First-principles data

When Pb6SiO8 (F-43m, no. 216) is calculated with HSE06 hybrid DFT, the calculated minimum direct band gap is 3.478 eV and the median energy of optical excitations is 6.803 eV. We ran TM on Pb5S4Te (P3m1, no. 156) and found that its calculated minimum direct band gap is 0.971 eV. When Si3N2O3 (Cmcm, no. 63) is calculated with DFT (PBEsol), the calculated minimum direct band gap is 3.258 eV. We ran r2SCAN meta-GGA on Ga2Al2PAs3 (P3m1, no. 156) and found that its calculated minimum direct band gap is 1.591 eV.